GGA-PBEsol run on tetragonal CaZn2Ga2 in P4/nmm, tetragonal, on the lattice of BaZn2Ga2 finished: average DOS within approximately ±0.2 eV of the Fermi level = 0.391 states/eV per atom
revTPSS run on Mg3Cu3As4 in P-43m finished: calculated energy band gap = 0.00 eV